{"compound": "amorphous SiO₂ with a surface OH density of 4.1 nm⁻²", "system": "etch step (*O)3Si(OH) + H3PO4(g) → (*O)2Si(OH)(OPO(OH)2) + *OH (H3PO4 breaking the Si-O back bond), at the Si atom initially coordinated to four O atoms at 1.59, 1.62, 1.64 and 1.65 Å, breaking the 1.65 Å bond, 1.45 nm² supercell", "method": "HSE06-D3(BJ)//r2SCAN+rVV10 with a ωB97M-V cluster correction", "remark": "not checked against measurements; one patch of a glass that a learned potential made; one site of one small amorphous model; the surface is metastable, as it has a lower form", "pre-reaction adsorption energy (negative = favorable) [eV]": -1.44, "ΔE (separated reactants → product) [eV]": -1.33}
{"compound": "gas-phase ion-pair formation e⁻ + Fe(CO)4(CNMe) → Fe(CO)3(CNMe)⁻ + CO⁺ + e⁻", "system": "CNMe: methyl isocyanide", "method": "ωB97M-V//ωB97X-D3(BJ)", "remark": "not checked against measurements; the double hybrid and the other functionals disagree", "thermodynamic energy threshold E_thr at 0 K [eV]": 14.20}
{"compound": "aqueous cleavage of the Si-O bond of Si((CH2)3NH2)(OH)2-OSiH3 (a cluster model of a low-k film or a silane's monolayer) by F⁻", "system": "with 3 extra explicit water molecules and 1 M etchant, via an associative route", "method": "ωB97M-V/SMD//B3LYP-D4", "remark": "this method missed its lab check", "gas-phase electronic term ΔE‡_gas of the Gibbs energy of activation at 25 °C [kJ/mol]": -94.3, "implicit-solvent correction to the activation free energy at 25 °C [kJ/mol]": 81.6, "zero-point correction to the Gibbs free energy barrier at 25 °C [kJ/mol]": 17.6, "ΔH‡_thermal (25 °C, excl. ZPE) [kJ/mol]": -5.8, "-TΔS term in the Gibbs free energy barrier at 25 °C [kJ/mol]": 71.3}
{"compound": "SiOₓ glass (x = 1.75, simulated as Si₄₀O₇₀)", "system": "one H2O molecule, lowest-energy site in one cell, centered 2.71 Å from the nearest atom of the pristine glass, shortest contact H–O 1.90 Å", "method": "rev-vdW-DF2 on r2SCAN+rVV10 geometries", "remark": "not checked against measurements; the glass is a bond-switching model", "E_sol (vs. free gas, < 0 if bound) [eV]": -0.51}
{"compound": "Co(CO)₃(NO) on Si-terminated CoSi₂(111) with 2.7 O atoms per nm² preadsorbed", "system": "surface cell area 1.12 nm²", "method": "RPBE//rev-vdW-DF2", "remark": "the same calculation in rev-vdW-DF2 missed its lab check on clean surfaces; the surface itself rearranges", "E_ads (negative if bound) [eV]": 0.24, "ΔΔE_ads vs. clean surface (positive = weaker binding) [eV]": 0.03}
{"compound": "the reaction chain-C6* → CCCC* + C2* on Al/Ir-terminated IrAl(110)", "system": "chain-C6: a chain of bare carbon atoms", "method": "harmonic transition-state theory on RPBE//rev-vdW-DF2", "log10 of the forward rate constant in s⁻¹ at 200 °C": -2.6, "log10 of the forward rate constant in s⁻¹ at 300 °C": 0.0, "log10 of the forward rate constant in s⁻¹ at 400 °C": 1.8, "log10(k_rev/s⁻¹) at 300 °C, per site at unit coverages": 0.6}
{"compound": "a-In–Ga–Zn–O with cation ratio In:Ga:Zn = 2:1:1", "system": "O atom (bonded to 2 In and 1 Ga; 3.77 Å from the defect) at interstitial H (charge -1; as a hydroxyl; nearest metals Ga at 2.4 Å, In at 2.5 Å, In at 2.6 Å, Zn at 2.7 Å and In at 3.0 Å)", "method": "LAK on r2SCAN geometries", "remark": "such values missed their lab check; a learned potential made the glass; it may ionize in a larger cell; metals trap two of the electrons, and in HSE06 such forms are almost never as stable as charge +1", "¹⁷O quadrupole coupling constant (C_Q) [MHz]": 3.69}
{"compound": "Ni", "space_group": "Fm3̄m", "system": "interstitial He diffusion, ferromagnetic, under 1 bar of He, as if the solution stayed dilute and no compound formed", "method": "r2SCAN + harmonic transition-state theory on rescaled RPBE geometries and vibrations", "remark": "not checked against measurements; rough, as the barrier is comparable to kT; this functional tends to overestimate metals' moments", "log10 permeability in atoms/(m·s) at 100 °C": -50.2, "log10 permeability in atoms/(m·s) at 400 °C": -20.2, "log10 permeability in atoms/(m·s) at 800 °C": -6.3}
{"compound": "Si", "system": "Zn–B complex (Zn_{Si}–B_{Si}), charge 0, spin 1/2, about Cs symmetry, nucleus: Si with 3 Si at 2.33 to 2.36 Å and 1 Zn at 2.34 Å, 4.02 Å from the atom with the most spin", "method": "HSE06 hybrid DFT", "remark": "the ground state is unsure; probably depends on the cell's size; rough, as it's sensitive to the k-mesh; the isotropic part lacks core polarization", "²⁹Si isotropic hyperfine coupling constant [MHz]": 16.1, "axial component b of the ²⁹Si hyperfine tensor (A∥ = a + 2b) [MHz]": -1.55}
{"compound": "amorphous HfO₂ with 6.7 OH groups/nm²", "system": "Cl atom (in ClMoO2; bonded to Mo; accepting an H bond from O) of the adsorbed product of the step O-H* + MoO2Cl2 → O-MoO2Cl* + HCl, surface coverage 0.84 nm⁻²", "method": "HSE06 ΔSCF on r2SCAN+rVV10 geometries", "remark": "not checked against measurements; one small patch, and a learned potential made the glass; the product may have lower forms", "EB(Cl 2p3/2) − EB(Cl 2p3/2, Cl bonded to Mo in MoO₂Cl₂ gas) [eV]": -3.32}
{"compound": "InP", "system": "substitutional Ga impurity at the P site (Ga_{P}), total magnetic moment 0 μB for q = +4 and 1 μB for q = +3, metastable configuration at q = +3", "method": "HSE06 hybrid DFT", "remark": "it has rearranged away from the named sites; one charge is never the lowest (negative U); such energies were too low in their lab check", "vertical PL energy, conduction band electron captured by the defect at q = +4 [eV]": 0.80, "vertical photoionization energy for electron emission from charge state +3 [eV]": 1.31, "vertical optical ionization energy, hole to the valence band, initial charge state +4 [eV]": 0.55}
{"compound": "clean (110) facet of Mo", "system": "MoCl5 adsorbed on a full inhibitor layer of thiophene (bound by thiophene → C4H4S*; 2.6 per nm²), less one molecule per cell,, 1.54 nm² supercell", "method": "rev-vdW-DF2//r2SCAN+rVV10", "remark": "not checked against measurements", "adsorption energy for molecular (undissociated) adsorption, negative if favourable [eV]": -3.54}
{"compound": "Pca2_1 Hf₀.₅Zr₀.₅O₂:(Al,Ce) with 6.25% Al and 3.12% Ce on the cation sublattice and 1.56% charge-compensating V_O on the O sublattice", "system": "stress-free, single Zr₁₅Hf₁₄Al₂CeO₆₃ special quasirandom structure, collective polarization reversal through the Pbcm intermediate with oxygen crossing the cation planes", "method": "r2SCAN meta-GGA", "remark": "the same calculation in r2SCAN+rVV10 missed its lab check; real films switch at far lower fields", "intrinsic coercive field from max. dE/dP along the path, forward switching [MV/cm]": 15.7, "intrinsic coercive field from max. dE/dP along the path, backward switching [MV/cm]": 16.4}
{"compound": "Ca₂Pd₃Ge", "space_group": "R3̄m", "system": "(101̄0) surface orientation, [1̄21̄0] transport direction, no grain boundaries, purely diffuse surface scattering", "method": "r2SCAN + a Boltzmann size-effect model", "remark": "not checked against measurements; its bulk resistivity comes from a calculation that missed its lab check", "film resistivity ρ at t = 5 nm, T = 295 K [μΩ·cm]": 38.7, "film resistivity ρ at t = 10 nm, T = 295 K [μΩ·cm]": 28.6, "film resistivity ρ at t = 20 nm, T = 295 K [μΩ·cm]": 23.1}
{"compound": "H-covered AlN(0001)", "system": "reaction GaCH3(g) + H* → GaH(CH3)* (insertion in a surface bond) at a surface Al atom, H on three top atoms in four, 1.00 nm² cell", "method": "r2SCAN+rVV10", "remark": "not checked against measurements", "adsorption energy prior to reaction, negative for binding [eV]": -2.94}
{"compound": "Ir(111), with a quarter layer of O in fcc hollows (2×2)", "system": "Si atom (in C3H9Si; bonded to 3 C, and to O of the surface) of reacted SiMe3Cl (split into C3H9Si (on O) and Cl (on Ir)), coverage 0.98 per nm²", "method": "r2SCAN ΔSCF on r2SCAN+rVV10 geometries", "remark": "its lab check passed, but had no case like this; other products may be lower", "Si 2p3/2 core-electron binding energy (CEBE) from EF on a scale anchored to one measured line [eV]": 100.13}